Relaxed structures from a DFT study of an O vacancy near the interface of HfO2/SiO2 on Si(001) (model 2)

They can include metastable forms and reference structures, such as a clean host or a free molecule. Learned potentials proposed many of the starting structures, and made any amorphous part.

A periodic cell (H4Hf33O129Si122, charge +1, net moment 1 μB), relaxed in HSE06:
288
Lattice="10.8885 0 0 0 10.8885 0 -0.2638 -0.329 39.0348" pbc="T T T"
O 8.016 8.025 0.21
O 2.781 8.091 0.319
O 2.747 2.607 0.385
Si 7.502 1.694 0.632
Si 9.095 9.204 0.573
Si 1.687 6.928 0.671
Si 6.893 6.942 0.706
Si 1.669 1.451 0.787
Si 9.082 3.502 0.764
Si 3.891 9.213 0.777
Si 3.803 3.757 0.85
Si 5.557 2.556 1.833
Si 10.828 8.065 1.786
Si 8.091 5.29 1.92
Si 10.856 2.561 1.992
Si 8.165 10.798 2.037
Si 2.67 5.341 2.124
Si 5.427 8.075 2.115
Si 2.748 10.756 2.089
Si 9.517 6.674 3.228
Si 4.184 1.247 3.318
Si 6.766 3.946 3.32
Si 1.281 9.373 3.296
Si 9.588 1.173 3.4
Si 1.27 3.967 3.386
Si 4.089 6.661 3.431
Si 6.768 9.481 3.409
Si 2.74 2.599 4.646
Si 8.17 8.04 4.641
Si 8.162 2.58 4.66
Si 5.433 5.271 4.734
Si 10.812 5.341 4.699
Si 2.664 8.036 4.68
Si 0.012 10.706 4.748
Si 5.417 10.791 4.774
Si 1.394 1.218 6.025
Si 9.482 3.948 6.046
Si 1.324 6.672 6.043
Si 6.807 6.67 6.021
Si 6.81 1.254 6.069
Si 4.055 3.936 6.077
Si 4.024 9.392 6.053
Si 9.507 9.364 6.069
Si -0.001 2.576 7.358
Si 5.441 2.593 7.424
Si 2.682 5.313 7.4
Si 8.132 5.309 7.402
Si -0.019 8.011 7.419
Si 5.409 8.011 7.37
Si 2.694 10.749 7.423
Si 8.142 10.747 7.404
Si 4.078 1.211 8.746
Si 9.519 1.227 8.734
Si 1.331 3.937 8.743
Si 6.771 9.361 8.733
Si 6.788 3.966 8.787
Si 9.502 6.647 8.755
Si 4.047 6.669 8.761
Si 1.327 9.381 8.775
Si 2.716 2.58 10.071
Si 8.197 2.611 10.113
Si -0.051 5.273 10.102
Si 5.4 5.31 10.127
Si 2.693 8.03 10.14
Si 8.135 8.005 10.094
Si 5.418 10.718 10.084
Si 10.813 10.716 10.103
Si 1.318 1.213 11.361
Si 6.82 1.192 11.371
Si 1.283 6.64 11.443
Si 4.062 3.915 11.469
Si 6.789 6.658 11.469
Si 4.072 9.397 11.494
Si 9.452 9.356 11.493
Si 9.53 3.959 11.554
Si 2.631 -0.102 12.747
Si 5.492 2.511 12.737
Si 0.073 2.541 12.811
Si 2.648 5.281 12.77
Si 10.788 7.957 12.837
Si 5.486 8.051 12.832
Si 8.091 10.759 12.819
Si 8.088 5.305 12.898
Si 4.077 6.629 14.038
Si 9.544 1.19 14.107
Si 4.016 1.269 14.063
Si 1.303 9.369 14.076
Si 6.771 3.821 14.215
Si 1.416 3.881 14.236
Si 9.381 6.698 14.322
Si 6.716 9.494 14.288
Si 5.005 4.905 15.289
Si 2.88 8.166 15.294
Si 3.434 3.129 15.399
Si 10.554 4.943 15.369
Si 10.692 10.537 15.428
Si 8.409 2.661 15.517
Si 4.921 10.544 15.493
Si 8.323 8.464 15.656
O 9.452 3.858 15.889
O 3.925 9.295 15.854
O 9.561 9.475 15.998
H 0.446 0.273 16.618
O 2.206 7.395 16.558
H 5.304 5.264 16.706
O 0.374 5.403 16.743
O 8.063 1.897 16.925
O 5.095 0.38 16.958
O 3.828 2.705 16.971
O 7.609 8.303 17.159
Si 1.232 6.516 17.46
Si 4.662 1.655 17.865
O 0.148 7.547 18.091
Si 7.611 1.436 18.405
O 2.115 5.649 18.511
O 7.636 10.682 18.488
O 6.087 2.019 18.591
Si 7.599 9.08 18.574
O 3.589 1.419 19.091
O 4.034 7.297 19.065
O 4.088 9.861 19.365
O 8.617 1.994 19.549
Si 10.423 7.906 19.514
O 8.856 8.466 19.463
O 6.356 8.559 19.516
Si 3.091 6.125 19.682
Si 4.77 8.487 19.851
Si 3.63 0.27 20.186
O 4.096 5.018 20.264
O 10.064 6.54 20.35
O 0.543 8.816 20.318
O 6.663 5.82 20.619
O 10.451 3.645 20.682
Si 9.632 2.238 20.803
O 10.705 0.981 20.884
O 2.076 6.614 20.865
O 2.245 -0.144 20.973
Si 5.394 5.047 21.228
Hf 8.191 6.877 21.277
O 4.614 0.629 21.401
O 4.256 8.346 21.404
O 5.659 3.528 21.674
Hf 1.99 8.48 21.674
Hf 0.056 5.221 21.804
Si 0.973 0.478 21.88
O 7.007 10.511 21.874
O 8.82 2.172 22.22
O 9.05 8.729 22.276
Si 5.623 0.196 22.541
O 9.049 5.672 22.453
O 6.763 7.913 22.515
O 0.702 9.977 22.722
O 5.044 5.686 22.754
Si 7.602 9.294 22.76
O 1.463 1.633 22.858
O 0.571 7.296 22.916
O 1.892 4.947 23.041
O 10.593 3.903 23.31
O 5.907 1.448 23.537
O 2.902 8.1 23.486
Hf 5.363 3.554 23.6
Hf 4.899 7.667 23.557
O 5.26 9.92 23.645
Hf 10.376 8.72 23.92
Hf 8.988 2.987 23.991
Hf 1.452 3.184 24.104
O 3.565 2.966 24.268
O 7.186 3.835 24.323
O 7.834 9.766 24.296
Hf 1.961 6.464 24.396
O 8.994 7.493 24.853
O 10.583 2.192 25.234
O 3.797 6.494 25.167
O 6.127 7.448 25.216
Hf 6.451 0.263 25.314
O 8.099 1.674 25.413
O 0.737 5.097 25.398
O 10.709 10.073 25.425
O 0.654 7.689 25.554
O 5.222 4.362 25.818
O 9.068 4.293 25.963
Hf 9.99 6.143 26.035
O 1.859 3.043 26.115
O 5.678 1.926 26.162
Hf 7.658 8.413 26.236
Hf 9.649 0.645 26.412
Hf 3.824 2.799 26.357
Hf 7.083 3.438 26.445
O 5.395 10.042 26.473
Hf 5.187 6.284 26.716
O 8.032 10.341 26.671
Hf 0.09 3.497 27.024
Hf 0.968 9.217 27.063
O 2.881 8.969 27.267
O 3.312 1.105 27.364
O 9.122 7.478 27.355
O 6.8 5.103 27.556
O 6.463 7.731 27.731
O 9.609 2.132 27.823
O 10.663 5.377 27.833
O -0.037 -0.124 27.938
O 3.774 3.701 28.169
O 3.838 6.37 28.219
Hf 4.349 10.289 28.197
O 7.086 2.614 28.449
O 0.738 7.893 28.541
O 0.987 2.581 28.553
O 6.391 10.298 29.065
Hf 2.89 2.125 29.174
Hf 9.959 6.861 29.218
Hf 2.676 7.915 29.356
O 2.469 10.046 29.432
Hf 7.098 4.444 29.515
O 4.548 8.629 29.523
O 4.532 0.99 29.552
Hf 10.539 1.32 29.613
Hf 6.459 8.176 29.717
O 8.898 5.201 29.789
Hf 6.5 1.228 29.871
Hf 4.067 5.026 29.867
O 6.017 6.126 29.947
O 8.642 8.274 29.999
O 5.44 3.416 30.237
O 8.498 0.734 30.311
O 2.66 3.668 30.535
O 1.632 1.331 30.575
O 2.752 6.279 30.582
O -0.159 10.439 30.768
O -0.164 6.325 30.989
O 10.54 2.761 31.133
O 1.78 8.342 31.263
Hf 8.888 9.93 31.299
Hf 1.879 10.297 31.349
O 7.67 3.634 31.402
Hf 9.737 4.57 31.608
O 6.885 9.241 31.584
O 3.767 10.504 31.991
O 5.884 1.212 32.133
Hf 1.657 2.816 32.087
O 4.817 5.065 32.108
Hf 5.851 3.314 32.316
Hf 1.505 6.57 32.306
O 3.757 2.384 32.434
O 0.832 4.586 32.533
O 5.278 7.629 32.602
Si 4.345 0.878 32.762
O 1.476 0.745 33.03
Si 6.197 8.885 33.048
Si 4.662 6.255 33.227
O 8.989 10.235 33.241
O 8.982 5.184 33.298
O 3.105 6.429 33.497
O 0.407 7.537 33.614
O 7.362 8.496 34.13
O 6.181 3.386 34.224
O 3.762 0.745 34.333
Si 2.16 1.052 34.479
O 1.763 2.698 34.455
O 5.634 5.918 34.469
Si 8.553 9.519 34.64
Si 9.233 5.019 34.879
O 10.256 3.756 35.072
Si -0.052 7.577 35.145
Si 6.283 4.632 35.229
O 9.861 8.854 35.32
O 9.934 6.297 35.541
Si 0.88 3.562 35.595
O 7.829 4.823 35.642
O 1.428 0.392 35.749
O 1.633 4.936 35.849
O 7.908 10.411 35.831
O 1.249 7.534 36.127
O 5.399 4.415 36.536
O 9.843 0.85 36.824
Si 1.903 6.214 36.822
O 0.862 2.624 36.898
Si 0.54 1.035 36.981
O 3.515 6.304 37.001
Si 8.541 -0.021 37.26
Si 4.653 5.324 37.631
O 7.418 0.818 38.089
O 1.138 5.936 38.229
O 9.091 9.643 38.181
O 0.993 0.429 38.391
H 9.204 3.508 38.401
O 5.771 6.169 38.423
O 3.931 4.237 38.545
H 4.241 9.466 38.589

A periodic cell (H4Hf33O129Si122, charge +1, net moment 1 μB), relaxed in HSE06:
288
Lattice="10.8885 0 0 0 10.8885 0 -0.2638 -0.329 39.0348" pbc="T T T"
O 8.006 8.024 0.206
O 2.788 8.095 0.321
O 2.734 2.602 0.401
Si 9.082 9.212 0.548
Si 7.489 1.697 0.61
Si 1.683 6.94 0.669
Si 6.883 6.945 0.709
Si 1.656 1.448 0.804
Si 9.073 3.503 0.754
Si 3.891 9.222 0.782
Si 3.776 3.761 0.874
Si 5.55 2.563 1.824
Si 10.818 8.078 1.773
Si 8.085 5.291 1.915
Si 10.842 2.567 1.996
Si 8.155 10.804 2.019
Si 2.646 5.349 2.139
Si 5.422 8.08 2.12
Si 2.743 10.757 2.097
Si 9.511 6.682 3.218
Si 4.18 1.255 3.315
Si 6.759 3.949 3.315
Si 1.271 9.375 3.294
Si 9.574 1.175 3.394
Si 1.251 3.972 3.395
Si 4.079 6.666 3.432
Si 6.765 9.49 3.404
Si 2.732 2.605 4.644
Si 8.165 8.046 4.634
Si 8.153 2.583 4.656
Si 5.426 5.275 4.73
Si 10.798 5.35 4.701
Si 2.656 8.041 4.679
Si 0.003 10.711 4.743
Si 5.413 10.799 4.77
Si 1.387 1.222 6.019
Si 9.472 3.953 6.044
Si 1.318 6.676 6.042
Si 6.802 6.675 6.014
Si 4.019 9.398 6.048
Si 6.804 1.258 6.068
Si 4.049 3.941 6.073
Si 9.502 9.367 6.065
Si -0.006 2.582 7.353
Si 5.436 2.598 7.421
Si 2.678 5.318 7.397
Si 8.125 5.314 7.398
Si -0.023 8.016 7.416
Si 5.405 8.016 7.363
Si 2.69 10.754 7.418
Si 8.138 10.751 7.4
Si 4.074 1.215 8.741
Si 9.516 1.232 8.729
Si 1.327 3.94 8.737
Si 9.499 6.651 8.749
Si 6.767 9.365 8.727
Si 6.784 3.97 8.784
Si 4.045 6.674 8.755
Si 1.325 9.386 8.771
Si 2.713 2.585 10.065
Si 8.195 2.615 10.107
Si -0.053 5.277 10.097
Si 5.397 5.315 10.122
Si 2.692 8.035 10.134
Si 8.134 8.009 10.087
Si 5.416 10.723 10.078
Si 10.812 10.722 10.097
Si 1.317 1.218 11.355
Si 6.819 1.196 11.365
Si 1.283 6.643 11.436
Si 4.061 3.918 11.462
Si 9.529 3.962 11.549
Si 6.791 6.66 11.461
Si 4.072 9.401 11.488
Si 9.451 9.359 11.485
Si 2.632 -0.096 12.74
Si 5.492 2.515 12.73
Si 0.074 2.544 12.807
Si 2.648 5.284 12.763
Si 10.789 7.96 12.829
Si 5.49 8.055 12.822
Si 8.092 10.763 12.812
Si 8.089 5.307 12.893
Si 4.084 6.63 14.023
Si 9.546 1.191 14.101
Si 4.018 1.273 14.058
Si 1.305 9.373 14.066
Si 6.772 3.824 14.21
Si 1.419 3.882 14.232
Si 9.386 6.699 14.314
Si 6.72 9.496 14.28
Si 5.006 4.909 15.284
Si 2.889 8.17 15.272
Si 3.437 3.131 15.398
Si 10.557 4.944 15.365
Si 10.695 10.538 15.422
Si 8.412 2.663 15.511
Si 4.926 10.546 15.483
Si 8.329 8.463 15.644
O 3.928 9.299 15.843
O 9.453 3.861 15.884
O 9.565 9.475 15.994
O 2.219 7.386 16.529
H 0.45 0.274 16.611
H 5.305 5.273 16.699
O 0.376 5.399 16.742
O 8.07 1.9 16.922
O 5.101 0.379 16.95
O 3.834 2.705 16.97
O 7.618 8.295 17.149
Si 1.256 6.508 17.44
Si 4.669 1.653 17.86
O 0.187 7.547 18.082
Si 7.617 1.431 18.398
O 2.162 5.638 18.47
O 7.645 10.676 18.474
O 6.094 2.013 18.587
Si 7.621 9.076 18.561
O 4.083 7.294 19.041
O 3.599 1.414 19.09
O 8.883 8.464 19.444
O 4.128 9.862 19.362
Si 10.447 7.897 19.499
O 6.395 8.551 19.524
O 8.62 1.976 19.55
Si 3.134 6.119 19.643
Si 4.805 8.483 19.844
Si 3.646 0.264 20.183
O 4.125 5.007 20.24
O 10.077 6.529 20.324
O 0.553 8.813 20.314
O 6.676 5.816 20.607
O 10.455 3.616 20.681
Si 9.634 2.211 20.806
O 2.119 6.618 20.815
O 10.705 0.952 20.885
O 2.256 -0.162 20.956
Si 5.412 5.039 21.218
Hf 8.197 6.888 21.245
O 4.609 0.627 21.416
O 4.287 8.343 21.392
Hf 2.023 8.461 21.64
O 5.678 3.521 21.67
Hf 0.048 5.204 21.787
Si 0.985 0.453 21.869
O 6.996 10.507 21.901
O 8.826 2.148 22.224
O 9.046 8.742 22.265
O 9.05 5.681 22.421
O 6.773 7.904 22.518
Si 5.611 0.192 22.561
O 5.058 5.678 22.746
O 0.727 9.956 22.723
O 1.478 1.615 22.84
O 0.606 7.259 22.845
Si 7.6 9.288 22.776
O 1.891 4.916 22.992
O 10.576 3.905 23.32
O 2.928 8.078 23.454
O 5.894 1.443 23.556
Hf 5.373 3.559 23.594
Hf 4.926 7.661 23.569
O 5.241 9.922 23.674
Hf 10.4 8.665 23.861
Hf 8.984 2.958 24.003
Hf 1.45 3.17 24.077
O 3.567 3.013 24.269
O 7.184 3.815 24.329
Hf 2.012 6.44 24.343
O 7.804 9.745 24.322
O 8.994 7.416 24.788
O 10.574 2.138 25.225
O 3.842 6.504 25.158
O 6.16 7.492 25.239
Hf 6.415 0.259 25.342
O 8.066 1.652 25.428
O 0.782 5.081 25.368
O 0.675 7.633 25.431
O 10.548 9.973 25.422
O 5.239 4.383 25.849
O 9.075 4.254 25.927
Hf 10.042 6.087 25.961
O 1.851 3.035 26.078
O 5.635 1.926 26.171
Hf 7.786 8.421 26.198
Hf 9.619 0.63 26.416
Hf 3.808 2.856 26.364
Hf 7.086 3.421 26.47
O 5.354 10.04 26.532
Hf 5.256 6.303 26.726
O 7.955 10.358 26.718
Hf 0.111 3.45 27.038
Hf 0.653 9.015 27.097
O 9.519 7.707 27.218
O 2.615 9.019 27.207
O 3.192 1.179 27.351
O 6.846 5.104 27.563
O 6.696 7.68 27.721
O 9.641 2.12 27.813
O 10.593 5.337 27.79
O -0.124 -0.203 27.936
Hf 4.032 10.301 27.978
O 3.765 3.712 28.192
O 3.883 6.395 28.212
O 7.083 2.632 28.463
O 1.055 2.566 28.555
O 0.828 7.748 28.667
Hf 2.962 2.117 29.241
Hf 9.973 6.823 29.211
O 4.693 0.883 29.341
O 4.656 8.742 29.253
Hf 2.726 7.959 29.402
Hf 7.077 4.422 29.532
O 2.462 10.046 29.495
Hf 10.544 1.311 29.636
Hf 6.521 8.141 29.713
O 8.732 8.307 29.728
O 8.864 5.192 29.819
Hf 4.06 5.036 29.874
Hf 6.533 1.297 30.033
O 5.968 6.085 29.962
O 6.844 10.19 29.994
O 8.601 0.977 30.292
O 5.387 3.369 30.274
O 2.638 3.688 30.549
O 1.654 1.331 30.599
O 2.808 6.322 30.616
O 10.645 10.425 30.772
O -0.175 6.298 30.989
O 10.577 2.787 31.141
Hf 8.69 9.95 31.13
O 1.818 8.349 31.302
O 7.614 3.577 31.406
Hf 1.79 10.303 31.4
Hf 9.725 4.558 31.629
O 7.298 8.365 31.685
O 3.706 10.552 31.979
Hf 1.629 2.838 32.108
O 5.845 1.225 32.171
O 4.772 5.064 32.183
Hf 1.473 6.574 32.306
Hf 5.81 3.344 32.385
O 3.735 2.413 32.454
O 0.798 4.593 32.566
Si 4.292 0.896 32.773
O 5.211 7.627 32.89
Si 6.85 7.6 33.046
O 1.428 0.758 33.061
O 8.781 10.197 33.12
O 8.974 5.116 33.333
Si 4.549 6.212 33.35
O 2.992 6.351 33.574
O 0.379 7.541 33.593
O 3.727 0.756 34.343
O 6.184 3.329 34.289
O 7.455 8.339 34.348
Si 2.124 1.062 34.505
O 1.727 2.706 34.482
O 5.492 5.811 34.607
Si 8.545 9.535 34.59
Si 9.21 5.045 34.924
Si -0.067 7.631 35.128
O 10.23 3.793 35.17
O 9.936 8.98 35.242
Si 6.255 4.559 35.318
O 9.873 6.377 35.522
Si 0.865 3.571 35.64
O 7.799 4.847 35.677
O 1.412 0.393 35.777
O 7.917 10.454 35.778
O 1.625 4.942 35.866
O 1.237 7.545 36.108
O 5.41 4.323 36.648
O 9.829 0.876 36.846
Si 1.9 6.233 36.813
O 0.869 2.624 36.936
Si 0.526 1.038 37.008
O 3.518 6.299 36.981
Si 8.521 -0.013 37.228
Si 4.632 5.316 37.655
O 7.395 0.817 38.068
O 9.058 9.637 38.144
O 1.134 5.965 38.222
O 0.973 0.419 38.413
H 9.206 3.518 38.396
O 5.749 6.175 38.433
O 3.856 4.284 38.585
H 4.24 9.48 38.596

A periodic cell (H4Hf33O129Si122), relaxed in HSE06:
288
Lattice="10.8885 0 0 0 10.8885 0 -0.2638 -0.329 39.0348" pbc="T T T"
O 7.96 8.004 0.199
O 2.732 8.09 0.284
O 2.694 2.592 0.372
Si 1.648 6.911 0.611
Si 9.029 9.192 0.562
Si 1.611 1.435 0.749
Si 7.391 1.664 0.666
Si 6.841 6.903 0.667
Si 8.999 3.465 0.753
Si 3.765 3.741 0.8
Si 3.844 9.203 0.753
Si 10.779 8.043 1.748
Si 5.482 2.549 1.858
Si 8.033 5.266 1.911
Si 10.797 2.541 1.966
Si 8.106 10.774 2.049
Si 2.628 5.33 2.074
Si 5.377 8.047 2.082
Si 2.691 10.743 2.062
Si 9.468 6.657 3.206
Si 4.115 1.226 3.317
Si 6.709 3.939 3.326
Si 1.223 3.954 3.348
Si 1.226 9.354 3.271
Si 9.537 1.16 3.392
Si 4.034 6.644 3.407
Si 6.708 9.449 3.401
Si 2.679 2.59 4.637
Si 8.121 8.019 4.631
Si 8.112 2.568 4.656
Si 5.375 5.266 4.731
Si 10.77 5.326 4.677
Si 2.613 8.023 4.662
Si 10.853 10.69 4.734
Si 5.361 10.77 4.765
Si 1.34 1.206 6.019
Si 9.438 3.94 6.037
Si 1.273 6.66 6.032
Si 6.757 6.659 6.019
Si 3.97 9.376 6.049
Si 6.757 1.238 6.061
Si 3.999 3.925 6.07
Si 9.456 9.351 6.059
Si -0.05 2.567 7.356
Si 5.391 2.583 7.418
Si 2.633 5.305 7.398
Si 8.087 5.299 7.398
Si 5.362 8.003 7.371
Si 10.818 7.999 7.413
Si 2.645 10.74 7.42
Si 8.093 10.736 7.4
Si 4.03 1.204 8.747
Si 9.469 1.219 8.733
Si 1.283 3.93 8.743
Si 6.723 9.355 8.736
Si 6.742 3.956 8.784
Si 9.45 6.642 8.759
Si 4.002 6.66 8.764
Si 1.278 9.37 8.772
Si 2.672 2.579 10.076
Si 8.15 2.605 10.115
Si 5.361 5.306 10.132
Si 10.792 5.271 10.105
Si 2.648 8.025 10.143
Si 8.084 8.001 10.107
Si 5.372 10.714 10.088
Si 10.767 10.708 10.102
Si 1.275 1.203 11.359
Si 6.774 1.19 11.379
Si 4.023 3.915 11.478
Si 1.238 6.638 11.45
Si 6.737 6.656 11.492
Si 4.029 9.391 11.501
Si 9.406 9.355 11.503
Si 9.484 3.958 11.556
Si 2.594 -0.101 12.753
Si 0.03 2.534 12.803
Si 5.453 2.512 12.751
Si 2.609 5.286 12.781
Si 10.748 7.959 12.849
Si 8.042 10.759 12.831
Si 8.055 5.309 12.916
Si 5.427 8.049 12.864
Si 9.499 1.2 14.11
Si 3.979 1.266 14.078
Si 4.008 6.637 14.087
Si 1.268 9.374 14.083
Si 6.735 3.826 14.229
Si 1.379 3.866 14.224
Si 9.349 6.706 14.347
Si 6.671 9.496 14.31
Si 4.963 4.904 15.304
Si 3.395 3.126 15.414
Si 10.543 4.947 15.37
Si 2.81 8.182 15.359
Si 10.658 10.551 15.426
Si 8.384 2.676 15.536
Si 4.88 10.553 15.528
Si 8.287 8.477 15.683
O 9.426 3.878 15.893
O 3.877 9.307 15.882
O 9.538 9.481 15.993
H 0.418 0.293 16.608
O 2.086 7.487 16.639
H 5.266 5.255 16.72
O 0.446 5.364 16.707
O 8.056 1.91 16.937
O 5.054 0.408 16.977
O 3.795 2.715 16.983
O 7.569 8.337 17.168
Si 1.188 6.497 17.523
Si 4.647 1.687 17.898
O 0.02 7.369 18.21
Si 7.609 1.468 18.433
O 2.128 5.649 18.539
O 7.577 10.719 18.496
O 6.084 2.069 18.586
Si 7.575 9.108 18.602
O 3.592 1.489 19.141
O 3.901 7.426 19.086
O 8.882 8.602 19.425
O 4.135 9.957 19.399
O 8.643 2.036 19.547
O 6.316 8.552 19.491
Si 10.337 7.904 19.608
Si 3.065 6.191 19.72
Si 4.745 8.549 19.879
Si 3.621 0.33 20.236
O 4.158 5.162 20.271
O 0.561 8.781 20.312
O 10.464 3.801 20.582
O 9.953 6.598 20.559
Si 9.641 2.399 20.81
O 6.762 5.802 20.776
O 2.014 6.578 20.92
O 2.212 -0.107 20.955
O 10.721 1.152 21
Si 5.403 5.113 21.299
O 4.244 8.38 21.43
O 4.573 0.674 21.479
O 5.562 3.566 21.687
Hf 8.249 6.712 21.69
Hf 1.944 8.516 21.738
O 6.977 10.47 21.737
Hf 0.233 5.247 21.832
Si 1.002 0.55 21.928
O 8.771 2.448 22.185
O 9.09 8.646 22.254
Si 5.678 0.216 22.521
O 6.813 7.954 22.649
Si 7.685 9.356 22.688
O 0.669 10.025 22.706
O 9.187 5.453 22.799
O 5.07 5.755 22.811
O 1.643 1.594 22.933
O 0.564 7.37 22.991
O -0.016 3.731 23.086
O 2.019 5.031 23.144
O 6.058 1.487 23.464
O 2.917 8.186 23.535
Hf 5.397 3.529 23.623
Hf 4.917 7.719 23.641
O 5.38 9.978 23.679
Hf 9.107 3.328 23.929
Hf 1.607 3.197 24.136
Hf 10.359 8.867 24.05
O 8.109 10.049 24.085
O 3.672 2.81 24.326
O 7.19 3.983 24.28
Hf 1.949 6.568 24.485
O 8.944 7.732 25.007
Hf 6.682 0.385 25.23
O -0.136 2.415 25.218
O 3.809 6.548 25.193
O 8.262 1.86 25.275
O 6.136 7.509 25.301
O 0.645 5.231 25.383
O 0.055 10.249 25.439
O 0.642 7.827 25.626
O 5.211 4.366 25.867
O 9.085 4.487 25.916
O 5.823 1.955 26.137
Hf 9.964 6.342 26.147
O 2.04 3.331 26.155
Hf 9.803 0.832 26.299
Hf 3.919 2.738 26.426
Hf 7.166 3.598 26.398
O 5.704 10.032 26.442
Hf 7.491 8.554 26.464
O 8.207 10.482 26.546
Hf 5.153 6.286 26.777
Hf 0.221 3.703 27.039
O 3.082 8.779 27.232
Hf 1.186 9.407 27.18
O 3.341 0.968 27.276
O 6.828 5.221 27.543
O 8.952 7.546 27.51
O 9.737 2.319 27.694
O 0.068 0.054 27.89
O 10.683 5.531 27.884
O 6.254 7.761 27.851
Hf 4.482 10.109 28.13
O 7.232 2.789 28.306
O 3.867 3.493 28.336
O 3.815 6.193 28.274
O 0.725 7.98 28.486
O 1.113 2.717 28.551
O 6.458 10.102 29.052
Hf 2.902 1.885 29.185
O 2.295 10 29.209
Hf 9.908 7.091 29.325
Hf 2.7 7.707 29.293
O 4.612 0.821 29.435
Hf 10.513 1.359 29.457
Hf 7.156 4.481 29.529
O 8.619 0.718 29.613
Hf 6.616 1.25 29.554
O 4.441 8.605 29.64
O 8.868 5.409 29.769
Hf 6.383 8.128 29.894
Hf 4.125 4.783 30.033
O 5.93 6.028 30
O 8.519 8.393 30.13
O 5.642 3.189 30.268
O 1.513 1.228 30.499
O 2.705 6.031 30.552
O 2.914 3.248 30.842
O 10.495 10.48 30.828
O -0.171 6.385 31.022
O 10.495 2.802 31.066
O 1.771 8.198 31.112
Hf 1.627 10.169 31.197
Hf 8.507 10.299 31.254
O 7.836 3.777 31.372
O 7.058 1.11 31.482
Hf 9.698 4.663 31.584
O 6.689 9.255 31.661
Hf 1.394 2.688 32.041
O 3.406 10.296 32.023
O 4.943 4.786 32.134
Hf 6.134 2.851 32.304
Hf 1.533 6.5 32.288
O 0.807 4.54 32.505
O 5.235 7.536 32.615
O 1.222 0.711 32.938
O 4.808 1.459 32.866
Si 5.921 8.959 33.093
Si 4.325 -0.041 33.221
Si 4.733 6.06 33.161
O 8.827 10.323 33.225
O 9.024 5.278 33.314
O 3.16 6.211 33.41
O 0.514 7.555 33.614
O 6.487 3.326 34.171
O 7.089 8.69 34.209
Si 1.821 0.867 34.439
O 1.709 2.575 34.41
O 5.69 5.823 34.437
O 3.288 0.211 34.522
Si 8.427 9.567 34.598
Si 9.267 5.037 34.877
O 10.257 3.734 35.022
Si -0.058 7.595 35.103
Si 6.385 4.562 35.178
O 9.733 8.791 35.197
Si 0.881 3.524 35.538
O 10.018 6.275 35.557
O 0.906 0.353 35.661
O 7.889 4.864 35.693
O 1.646 4.896 35.786
O 7.911 10.483 35.845
O 1.247 7.541 36.115
O 5.44 4.332 36.465
Si 1.896 6.187 36.755
O 0.838 2.625 36.875
Si 0.339 1.087 37.004
O 3.514 6.234 36.952
O 9.628 1.057 37.087
Si 8.405 0.018 37.315
Si 4.665 5.239 37.543
O 7.198 0.744 38.139
O 1.137 5.903 38.175
O 9.004 9.661 38.186
O 0.93 0.431 38.348
H 9.101 3.5 38.394
O 5.753 6.098 38.379
O 3.948 4.154 38.478
H 4.202 9.466 38.575
